Simulation summary

Calculations on trigonal MgMoN$_2$ (P3m1) (P3m1 configuration, 25% heteroatomic pairs) with DFT (r2SCAN) yield a density ρ of 6.216 g/cm^3, an average nearest-neighbor distance of 2.115 Å, a lattice parameter a of 2.898 Å and a c of 21.78 Å.

Calculations on orthorhombic LaYAl$_2$O$_6$ (Imm2) (-0.8% [100] uniaxial strain) with DFT-PBEsol yield an average volume per atom of 10 Å³/atom.

Calculations on rhombohedral Mg$_3$V$_2$S$_8$ (R$\bar{3}$m) with hybrid DFT (HSE06) yield a density ρ of 2.564 g/cm^3, an average nearest-neighbor distance of 2.201 Å, a lattice parameter a of 6.965 Å, a c of 19.94 Å and a mean distance between the S site and its first-shell neighbors of 2.131 Å.

With hybrid DFT (HSE06), we obtain for cubic InSn$_2$TaO$_6$ (Fm$\bar{3}$m) a calculated band gap of 2.9 eV.

Calculations on In3AuO6 (P-1) (at 2 GPa) with DFT (r2SCAN) yield an average electron effective mass of 0.24 m_e.

Calculations on cubic manganese monogermanide (Pm$\bar{3}$m) with DFT (LDA) (remark: doubtful: the cell is unstable against strain in DFT) yield an isotropic shear modulus μ (Hill approximation) of 53.04 GPa, an aggregate Young's modulus Y (VRH) of 146.1 GPa, a C$_{11}$ of 303.2 GPa, a C$_{12}$ of 145.3 GPa, a C$_{44}$ of 40.45 GPa and a polycrystalline Poisson's ratio ν (Hill average) of 0.377.

With PET-OMat-S (machine-learned potential), we obtain for orthorhombic Co$_6$Pt$_2$FeNi (Amm2) an E$_f$ of 0.0 eV/atom.

Calculations on rhombohedral ZnAl$_4$As$_4$S (R3m) ((0001) in-plane biaxial strain of -2.4%) with DFT (r2SCAN) yield an average electron effective mass of 0.33 m_e.

With hybrid DFT (HSE06), we obtain for IrPdNi4Ge4Si2 (I4mm) (+0.8% biaxial strain in the (100) plane) an electronic DOS in a window of about ±0.4 eV centered on the Fermi energy of 0.337 states/eV per atom, a strain-induced change in total energy of 1.367 meV atom⁻¹ and a mean in-plane stress σ$_∥$ (positive = tensile) of 1.914 GPa.

Calculations on K2PdHg2Cl8 (C2/m) (+1.5% biaxial strain in the (100) plane) with hybrid DFT (HSE06) yield a lattice parameter a of 11.28 Å, a unit-cell parameter b of 7.016 Å, a c of 10.28 Å, a density ρ of 3.689 g/cm^3, an average nearest-neighbor distance of 2.465 Å and a d$_{min}$(K–first shell) of 3.307 Å.

With PET-MAD-S 1.6 (machine-learned potential), we obtain for tetragonal TiZr$_2$Cu (P4mm) (remark: without LO-TO splitting) an ω$_{max}$(Γ) of 221 cm⁻¹.

Calculations on Bi3S3Te2 (I4/mmm) with rev-vdW-DF2 yield an electronic DOS in a window of about ±0.4 eV centered on the Fermi energy of 0.500 states/eV per atom.